Simulation summary

1. hexagonal boron nitride, complex formed by a H interstitial and the N vacancy, at the measured lattice, charge -1, spin 1/2, about Cs symmetry, nucleus: B with 3 N at 1.44 to 1.47 Å, 2.67 Å from the atom with the most spin, mean of 2 alike: r2SCAN on HSE06 geometries (remark: in a test radical the isotropic part was over 25% off the all-electron value) ¹¹B isotropic HFCC 2.41 MHz, ¹¹B anisotropic hyperfine constant b (A∥ = a + 2b) 0.83 MHz